[r2SCAN meta-GGA] Ce2PuN4 (space group Pbam): m*_h,∥c = 0.87 m_e, m_h* along a = 11 m_e